Crystal	Symmetry	Case	Functional	Remark	Result
In2Ga2Se5Te	P1, triclinic	neutral Se monovacancy (site 1 of 5), 30-atom supercell, referenced to the pure elements	rVV10	-	energy of formation 0.64 eV
Ru2CuAl3	-	(010)-oriented film, roughly 12 Å in thickness, a {110} face of the cubic parent, outermost ruthenium substituted with cobalt	HISS	-	D(E) averaged from about 0.2 eV below to about 0.2 eV above EF 0.212 states/eV per atom; spin polarization near EF 35.94 %; maximum local spin moment 1.795 μB
NaBa3IrO6	R-3c, rhombohedral	neutral Ba monovacancy, 44 atoms/cell	r2SCAN	-	spin polarization near EF -93.58 %
Bi2STeI2	-	Br substituting for I (site 2 of 2) in a sheet, 1 in 12	HSEsol	doubtful	valence band maximum below the vacuum level 6.69 eV
Fe4PtNi (110)	Pmmm, orthorhombic	6.2 Å thick	LDA	doubtful: it includes the strain energy of another functional's geometry	surface energy σ 2.77 J m-2
RhCo	P3m1, trigonal	-	PBEsol	-	D(E) averaged from about 0.4 eV below to about 0.4 eV above EF 1.274 states/eV per atom; spin polarization near EF -12.67 %; maximum local spin moment 1.888 μB
GaAlS3	Pnma, orthorhombic	neutral antisite Al on the Ga sublattice, 40 atoms/cell	r2SCANh	-	computed widest gap in the density of states around EF 3.870 eV; computed gap between the highest occupied and lowest unoccupied levels 3.870 eV
Ga2Al3BN6	R3, rhombohedral	neutral B monovacancy, 48 atoms/cell	PBEsol	-	net magnetic moment of the simulation cell (spin only) 3 μB; maximum local spin moment 0.465 μB